First-principles data

dissociative electron ionisation of an isolated AlS molecule (products: Al, S⁺, 2 e⁻)
functional: CCSD(T)//ωB97X-D3(BJ)
remark: not checked against measurements
Eth (thermochemical, 0 K): 14.36 eV

the gas-phase dissociative ionization e⁻ + AlH(SiH3) → Al(SiH3)⁺ + H + 2 e⁻
functional: B2GP-PLYP-D3(BJ)//ωB97X-D3(BJ)
remark: not checked against measurements
Eth (thermochemical, 0 K): 9.40 eV

dissociative electron attachment to gas-phase HfCl₂(NH₂) forming NH₂⁻ and HfCl₂
functional: PBE0-D3(BJ)//ωB97X-D3(BJ)
remark: not checked against measurements
Eth (thermochemical, 0 K): 4.03 eV

ionizing electron–B₂(OH)₄ collision in the gas phase that yields the HOBB(OH)₂ cation, a neutral OH fragment and 2 free electrons, parent molecule: tetrahydroxydiboron
functional: PBE0-D3(BJ)//ωB97X-D3(BJ)
remark: not checked against measurements; a structure keeps a stray imaginary mode
Eth (thermochemical, 0 K): 12.40 eV

the gas-phase dissociative ionization e⁻ + GaCl(NEt2) → Ga(NEt2)⁺ + Cl + 2 e⁻
functional: ωB97M-V//ωB97X-D3(BJ)
remark: not checked against measurements
Eth (thermochemical, 0 K): 9.63 eV

GeFCl + H⁻ channel of DEA to gaseous GeHFCl
functional: CCSD(T)//ωB97X-D3(BJ)
remark: not checked against measurements
Eth (thermochemical, 0 K): 0.44 eV

electron-attachment-induced fragmentation of vapor-phase ZrCl₂(OH)₂ into ZrCl(OH)₂⁻ and neutral Cl
functional: r2SCAN-D4//ωB97X-D3(BJ)
remark: not checked against measurements
Eth (thermochemical, 0 K): 4.58 eV

gas-phase ion-pair formation e⁻ + TiCl3(NHMe) → TiCl3⁻ + NHMe⁺ (rearranged) + e⁻
functional: CCSD(T)//ωB97X-D3(BJ)
remark: not checked against measurements; some of this molecule's thresholds have a large triples correction
Eth (thermochemical, 0 K): 7.50 eV

reaction IrO₂H(g) + e⁻ → IrO₂⁺(g) + H⁻(g) + e⁻
functional: B2GP-PLYP-D3(BJ)//ωB97X-D3(BJ)
remark: not checked against measurements
Eth (thermochemical, 0 K): 13.18 eV

dissociative electron ionisation of an isolated InCl₃(OH₂) molecule giving neutral InCl₂(OH₂), Cl⁺ and 2 outgoing electrons
functional: B2GP-PLYP-D3(BJ)//ωB97X-D3(BJ)
remark: not checked against measurements
Eth (thermochemical, 0 K): 16.69 eV

the gas-phase dissociative ionization e⁻ + TaCl4(OMe) → TaCl4⁺ + OCH3 + 2 e⁻
functional: PBE0-D3(BJ)//ωB97X-D3(BJ)
remark: not checked against measurements
Eth (thermochemical, 0 K): 11.05 eV

CN + F⁻ channel of DEA to gaseous FCN, parent molecule: cyanogen fluoride
functional: r2SCAN-D4//ωB97X-D3(BJ)
remark: not checked against measurements
Eth (thermochemical, 0 K): 2.01 eV

reaction RuH₂(CO)₃(g) + e⁻ → RuH(CO)₃⁺(g) + H⁻(g) + e⁻
functional: r2SCAN-D4//ωB97X-D3(BJ)
remark: not checked against measurements
Eth (thermochemical, 0 K): 9.66 eV

gas-phase dissociative electron attachment e⁻ + GeMe3(NH2) → GeMe2(NH2)⁻ + CH3
functional: PBE0-D3(BJ)//ωB97X-D3(BJ)
remark: not checked against measurements
Eth (thermochemical, 0 K): 2.12 eV

gas-phase electron-impact dissociative ionization e + InCl₂(NH₂) → InCl(NH₂)⁺ + Cl + 2e
functional: CCSD(T)//ωB97X-D3(BJ)
remark: not checked against measurements
Eth (thermochemical, 0 K): 11.30 eV

MoBr + Br⁻ channel of DEA to gaseous MoBr₂
functional: r2SCAN-D4//ωB97X-D3(BJ)
remark: not checked against measurements
Eth (thermochemical, 0 K): 0.04 eV